DFT results

Calculations on Se on the shared Ge/Si sublattice at the interface of C49-TiSi2(010) with Si0.5Ge0.5(001) (1.62×10¹⁴ cm⁻²) with DFT-r2SCAN (remark: a lone dopant may differ; an idealized interface; this method failed its lab check) yield an energy relative to the main interface site (in place of Si, in the interior of Si0.5Ge0.5) of 3.00 eV, an energy relative to the main interface site (in place of Ge, in the interior of Si0.5Ge0.5) of 2.86 eV, an energy relative to the main interface site (in place of Si, in the sixth atomic layer of Si0.5Ge0.5) of 2.88 eV, an energy relative to the main interface site (in place of Si, in the third atomic layer of Si0.5Ge0.5) of 1.85 eV, an energy relative to the main interface site (in place of Si, in the first atomic layer of Si0.5Ge0.5) of 1.12 eV and an energy relative to the main interface site (in place of Si, in the first atomic layer of C49-TiSi2) of 0.00 eV.

Calculations on substitutional Sb on the Si site at the CoSi2(001)/Si(001) interface with half an atomic plane of Co (1.69×10¹⁴ cm⁻²) with DFT-HSE06 (remark: the contact is strongly strained; an idealized interface; the same calculation in r2SCAN failed its lab check) yield an energy relative to the main interface site (in place of Si, in the interior of Si) of 1.03 eV, an energy relative to the main interface site (in place of Si, in the third atomic layer of Si) of 0.41 eV, an energy relative to the main interface site (in place of Si, in the first atomic layer of Si) of 0.20 eV, an energy relative to the main interface site (in place of Si, in the second atomic layer of CoSi2) of 0.00 eV and an energy relative to the main interface site (in place of Si, in the interior of CoSi2) of 1.18 eV.

Calculations on O as an interstitial at the interface of Si0.5Ge0.5 on Ge(001) (1.55×10¹⁴ per cm²) with DFT-HSE06 (remark: the alloy is an ordered stand-in) yield an energy relative to the main interface site (as an interstitial, in the interior of Ge) of 1.80 eV, an energy relative to the main interface site (as an interstitial, in the interface) of 0.00 eV and an energy relative to the main interface site (as an interstitial, in the interior of Si0.5Ge0.5) of -0.01 eV.

With DFT-HSE06, we obtain for zinc substituted for germanium or silicon at the interface of Si0.5Ge0.5 grown on Si(110) (1.19×10¹⁴ cm⁻²) (remark: the alloy is an ordered stand-in) an energy relative to the main interface site (in place of Si, in the interior of Si) of 0.53 eV, an energy relative to the main interface site (in place of Si, in the second atomic layer of Si0.5Ge0.5) of 0.00 eV, an energy relative to the main interface site (in place of Ge, in the second atomic layer of Si0.5Ge0.5) of 0.06 eV and an energy relative to the main interface site (in place of Si, in the interior of Si0.5Ge0.5) of -0.05 eV.

Calculations on the Si0.5Ge0.5/Ge(001) heterojunction with an interfacial Ge or Si atom replaced by B (1.55×10¹⁴ cm⁻²) with DFT-r2SCAN (remark: the alloy is an ordered stand-in) yield an energy relative to the main interface site (in place of Ge, in the interior of Si0.5Ge0.5) of 0.14 eV and an energy relative to the main interface site (in place of Si, in the interior of Si0.5Ge0.5) of 0.12 eV.

With DFT-HSE06, we obtain for PtSi(001)/Si(001) junction with Ni replacing Pt at the interface (0.84×10¹⁴ cm⁻²) (remark: another sort of site lies lower; an idealized interface; the same calculation in r2SCAN failed its lab check) an energy relative to the main interface site (as an interstitial, in the interface) of -0.17 eV, an energy relative to the main interface site (in place of Pt, in the fourth atomic layer of PtSi) of -0.04 eV and an energy relative to the main interface site (in place of Pt, in the interior of PtSi) of 0.06 eV.

Calculations on Pt substituting for Ni at the type-A NiSi2(111)/Si(111) interface (1.95×10¹⁴ cm⁻²) with DFT-r2SCAN (remark: an idealized interface; this method failed its lab check) yield an energy relative to the main interface site (in place of Si, in the interior of Si) of 1.42 eV, an energy relative to the main interface site (in place of Ni, in the second atomic layer of NiSi2) of 0.00 eV and an energy relative to the main interface site (in place of Ni, in the interior of NiSi2) of 0.25 eV.

With DFT-HSE06, we obtain for TiSi(111)/Si(001) interface with Sb substituted for Si (1.12×10¹⁴ cm⁻²) (remark: an idealized interface; the same calculation in r2SCAN failed its lab check) an energy relative to the main interface site (in place of Si, in the interior of Si) of 0.90 eV, an energy relative to the main interface site (in place of Si, in the third atomic layer of Si) of 0.28 eV, an energy relative to the main interface site (in place of Si, in the first atomic layer of Si) of 0.00 eV and an energy relative to the main interface site (in place of Si, in the interior of TiSi) of 1.59 eV.

Calculations on Ga substituting for Si at the Pt2Si(001)/Si(001) interface (1.69×10¹⁴ cm⁻²) with DFT-r2SCAN (remark: another sort of site lies lower; the contact is strongly strained; an idealized interface; this method failed its lab check) yield an energy relative to the main interface site (in place of Pt, in the interior of Pt2Si) of 0.45 eV and an energy relative to the main interface site (in place of Si, in the interior of Pt2Si) of 0.56 eV.

With DFT-HSE06, we obtain for Bi replacing N at the interface between AlN and the GaN(0001) substrate (2.85×10¹⁴ cm⁻²) an energy relative to the main interface site (in place of N, in the interior of GaN) of -0.01 eV, an energy relative to the main interface site (in place of N, in the fourth atomic layer of GaN) of 0.00 eV, an energy relative to the main interface site (in place of N, in the second atomic layer of GaN) of 0.00 eV and an energy relative to the main interface site (in place of N, in the interior of AlN) of 1.85 eV.

With DFT-r2SCAN, we obtain for Pt/GaN junction, Pt(001) on GaN(0001), with S_N at the interface (1.42×10¹⁴ cm⁻²) (remark: a lone dopant may differ; an idealized interface; this method failed its lab check on Si and Ge) an energy relative to the main interface site (in place of N, in the interior of GaN) of 1.94 eV, an energy relative to the main interface site (in place of N, in the sixth atomic layer of GaN) of 1.33 eV, an energy relative to the main interface site (in place of N, in the fourth atomic layer of GaN) of 0.89 eV and an energy relative to the main interface site (in place of N, in the second atomic layer of GaN) of 0.00 eV.

Calculations on H as an interstitial at the interface of Si0.5Ge0.5 on Si(001) (1.69×10¹⁴ per cm²) with DFT-HSE06 (remark: the alloy is an ordered stand-in) yield an energy relative to the main interface site (as an interstitial, in the interior of Si) of 0.00 eV, an energy relative to the main interface site (as an interstitial, in the interface) of 0.00 eV and an energy relative to the main interface site (as an interstitial, in the interior of Si0.5Ge0.5) of 0.10 eV.